copper (Fm3̄m), interstitial C paired with Zr substituting for Cu, 108-site supercell, 4.10 Å apart, sharing 1 host neighbour, C beside 6 Cu by r²SCAN => closest C-Cu contact 1.88 Å